First-principles data

DFT-r2SCAN predicts that Sc2MgIn9 (space group P4/mmm, #123) has a ⟨V_Bader⟩(Sc) of 13.5 Å^3, a ⟨V_Bader⟩(Mg) of 7.6 Å^3 and a ⟨V_Bader⟩(In) of 27.0 Å^3.

r²SCAN+rVV10 gives C12H33F12N6NaO12Si2 (space group P-1, #2) a ⟨V_Bader⟩(F) of 14.0 Å^3.

r²SCAN shifted to the HSE06 gap predicts that EuSnF7 (space group P21/c, #14) has an energy at which direct absorption first reaches 1 per micrometre of 5.10 eV, a calculated absorption onset energy minus bandgap of 0.00 eV, an energy at which direct absorption first reaches 10 per micrometre of 10.88 eV, an α_direct at λ = 589 nm of 0.00 per μm and a limiting efficiency of a 0.5-micrometre-thick solar cell based on the direct absorption spectrum of 0.0 %.

r²SCAN+rVV10 gives C10H8Cl4N2Zn (space group P-1, #2) a CBM effective mass of 8.40 mₑ.

DFT-r2SCAN predicts that VMo2Rh9 (space group P4/mmm, #123) has a reflectance at a wavelength of 450 nm of 74 %, a reflectance at a wavelength of 550 nm of 75 %, a reflectance at a wavelength of 633 nm of 72 % and a reflectance at a wavelength of 650 nm of 71 %.

DFT-r2SCAN predicts that LiCmTi2O6 (space group Pmc21) has a highest spin moment in any atom-centred sphere of 6.38 μ_B, an avg. spin splitting (VBM − 1 eV to VBM) of 0.013 eV, an avg. spin splitting (CBM to CBM + 1 eV) of 0.012 eV and an energy difference E_non-AM − EAM between the most stable non-altermagnetic and altermagnetic orders of 0.0 meV per magnetic atom.

DFT-r2SCAN gives YScSe2 (space group R3m) a per-atom electron population of the occupied Y(4d) states of 2.2, a per-atom electron population of the occupied Sc(3d) states of 2.0, a scandium 3d band centre (filled states only, Fermi level at zero) of -2.71 eV, a per-atom electron population of the occupied Se(4p) states of 4.6 and a selenium 4p band centre (filled states only, Fermi level at zero) of -5.04 eV.

r²SCAN+rVV10 gives SnNS (space group P21/c) a hole effective mass along the b axis of 0.17 mₑ, a c-axis hole effective mass of 0.21 mₑ and an effective hole mass mh along the reciprocal axis a* of 6.8 mₑ.

DFT-r2SCAN predicts that Hf2SnN (space group R3m, #160) has an electric field gradient Vzz at Sn of -24.8 ×10²¹ V/m², an EFG asymmetry (Sn) of 0.00, an electric field gradient Vzz at N of -0.46 ×10²¹ V/m², an EFG asymmetry (N) of 0.00, a size of the N NMR quadrupolar coupling CQ of 0.230 MHz and a N NQR frequency ν_NQR (highest line) of 0.172 MHz.

r²SCAN+rVV10 shifted to the HSE06 gap predicts that Fr4AmO4 (space group C2/m) has a long-wavelength refractive index of 2.07, a high-frequency dielectric constant ε∞ of 4.30, a n at 589 nm of 2.14, an optical birefringence (λ → ∞) of 0.094, a birefringence at 589 nm of 0.205 and an energy at which direct absorption first reaches 1 per micrometre of 1.77 eV.

DFT-r2SCAN predicts that La3Pt4Zn2 (space group C2/m, #12) has a NN Pt–Zn separation of 2.55 Å and a NN La–Pt separation of 3.00 Å.

DFT-HSE06 predicts that BaGeO2S (space group Cmcm, #63) has a calculated bandgap of 4.19 eV.